(OH + H)/Si(100)-(2×1) (1 OH and 1 H per dimer, all OH on the same side of the row), HfCl4 adsorbed on a full inhibitor layer of (dimethylamino)trimethylsilane (bound by SiMe3(NMe2) + H* → SiC3H9* + C2H7N; 3.4 per nm²), A = 1.18 nm², P = 10 Pa by transition-state theory on ωB97M-V//r2SCAN+rVV10 (remark: not checked against measurements; with estimated vibrations) -> log10 of the equilibrium fractional coverage by the intact molecule, ignoring reactions (250 °C) -10.1
bare ruthenium(101̄0), MoCl5 adsorbed, A = 0.92 nm², P = 10 Pa by transition-state theory on rev-vdW-DF2//r2SCAN+rVV10 (remark: this method missed its lab check on desorption; its electronic state is in doubt; r2SCAN+rVV10's magnetism here may be an artefact) -> log10 of the equilibrium fractional coverage by the intact molecule, ignoring reactions (250 °C) 0.0
bare copper(111), reaction Ru(PhEt)(Et-chd) → Ru(Et-chd)* + PhEt* (Ru(PhEt)(Et-chd) = (1-ethyl-1,4-cyclohexadiene)(ethylbenzene)ruthenium) at a full inhibitor layer of acetylacetone (enol) (bound by Hacac → C5H7O2* + ½ H2; 2.7 per nm²), less one molecule per cell,, A = 1.48 nm², P = 10 Pa by transition-state theory on rev-vdW-DF2//r2SCAN+rVV10 (remark: not checked against measurements; a by-product's leaving isn't counted; from a constrained structure, not a true saddle; the inhibitors move aside, over an unknown barrier; the product can fall back, so it assumes a further step that takes 1 s; with estimated vibrations) -> log10 of the net rate per site in s⁻¹, ignoring competing reactions (150 °C) -5.3, log10 of the net rate per site in s⁻¹, ignoring competing reactions (250 °C) -6.7, log10 of the net rate per site in s⁻¹, ignoring competing reactions (350 °C) -7.6
amorphous SiO2 with 4.1 OH per nm², reaction O-[C10H23Si]* + Ru(EtCp)2 → O-Ru(EtCp)* + [C10H23Si]EtCp (Ru(EtCp)2 = bis(ethylcyclopentadienyl)ruthenium) at a full inhibitor layer of (dimethylamino)dimethyl(octyl)silane (bound by SiMe2(nOct)(NMe2) + H* → SiC10H23* + C2H7N; 2.8 per nm²), 1.45 nm² cell, gas at 10 Pa by transition-state theory on r2SCAN+rVV10 (remark: not checked against measurements; a structure isn't fully relaxed; from a constrained structure, not a true saddle; one patch of a glass that a learned potential made; the final products' energy is unknown; the slab has a lower form; with estimated vibrations) -> log10 of the net rate per site in s⁻¹, ignoring competing reactions (150 °C) -58.0, log10 of the net rate per site in s⁻¹, ignoring competing reactions (250 °C) -47.6, log10 of the net rate per site in s⁻¹, ignoring competing reactions (350 °C) -40.4
bare TaN(100) (cubic, distorted), (dimethylamino)trimethylsilane adsorbed, supercell area of 1.54 nm² by r2SCAN+rVV10 (remark: a structure isn't fully relaxed; the ideal slab's distortion is peculiar to this cell) -> shortest distance from the molecule's N to the surface's Ta 2.46 Å, elongation of the molecule's most stretched Si-N bond on adsorption 5 %, net Bader charge of the adsorbed molecule -0.03 e
pristine TiN(100), reaction [C5HF6O2]* + Mo(CO)6 → [C5HF6O2]Mo(CO)5* + CO at a full inhibitor layer of hexafluoroacetylacetone (enol) (bound by Hhfac → C5HO2F6* + ½ H2; 2.8 per nm²), supercell area of 1.78 nm² by r2SCAN+rVV10 (remark: not checked against measurements; from a constrained structure, not a true saddle) -> transition-state energy (relative to the separated reactants) 4.12 eV
chlorinated monoclinic HfO₂(1̄11) surface with 2.3 terminal and 6.9 bridging Cl atoms per nm², reaction Mo(PhEt)2 → Mo(PhEt)* + PhEt (Mo(PhEt)2 = bis(ethylbenzene)molybdenum), A = 1.31 nm², P = 10 Pa by transition-state theory on r2SCAN+rVV10 (remark: this method missed its lab check on sticking probabilities; a lower path may exist; a spin crossing wasn't calculated; an electron probably moves on adsorption; includes the strain of a crowded layer; the saddle may be that of another motion) -> Arrhenius activation energy of the reaction from the adsorbed state (250 °C) 1.69 eV, log10 of the prefactor of the reaction from the adsorbed state in s⁻¹ (250 °C) 13.5, log10 of the rate constant of the reaction from the adsorbed state in s⁻¹ (250 °C) -2.8
bare tungsten(110), H2O adsorbed on a full inhibitor layer of 1-hexyne (bound by BuCCH → C6H9* + ½ H2; 5.4 per nm²), supercell area of 1.48 nm² by r2SCAN+rVV10 -> shortest distance from the molecule's H to the surface's W 2.89 Å, net Bader charge of the adsorbed molecule -0.05 e
wurtzite CoO(0001) with 5.7 bridging OH per nm² (a model of native cobalt oxide), reaction O-H* + HfCl4 → O-HfCl3* + HCl at a full inhibitor layer of butylphosphonic acid (bound by BuPO3H2 → PC4H10O3* + H*; 2.8 per nm²), supercell area of 1.40 nm² by rev-vdW-DF2//r2SCAN+rVV10 (remark: not checked against measurements; other bonds change too; this method nearly closes the oxide's gap) -> reaction energy (from the separated reactants to the adsorbed products) -1.43 eV, reaction energy (from the separated reactants to the separated products) -1.10 eV
bare molybdenum(110), MoCl5 adsorbed on a full inhibitor layer of CF3C2H4SH (bound by CF3C2H4SH → C3H4SF3* + ½ H2; 5.9 per nm²), supercell area of 1.54 nm² by transition-state theory on optB88-vdW//r2SCAN+rVV10 (remark: not checked against measurements; with estimated vibrations) -> log10 of the rate constant of molecular desorption in s⁻¹ (250 °C) 12.7
bare cobalt(0001), reaction [C4H7O]* + Hf(NMe2)4 → NMe2* + [C4H7O]Hf(NMe2)3* (Hf(NMe2)4 = tetrakis(dimethylamido)hafnium) at a full inhibitor layer of butanal (bound by butanal → C4H7O* + ½ H2; 6.1 per nm²), less one molecule per cell,, A = 1.47 nm², P = 10 Pa by transition-state theory on rev-vdW-DF2//r2SCAN+rVV10 (remark: not checked against measurements; from a constrained structure, not a true saddle; the reference layer relaxed to a lower form; with estimated vibrations) -> log10 of the rate constant of the reaction from the adsorbed state in s⁻¹ (250 °C) -29.0
amorphous TiO₂ (4.1 OH/nm²) after O-H* + RuCp2 → O-Ru(C₅H₅)* + CpH, reaction Ru(C5H5)* + H2 → RuH(C5H5)* + H* (with that H on an atom that held the fragment), supercell area of 1.46 nm² by optB88-vdW//r2SCAN+rVV10 (remark: not checked against measurements; a lower path may exist; includes a rearrangement of the surface; one patch of a glass that a learned potential made) -> activation barrier (from the adsorbed state) 1.07 eV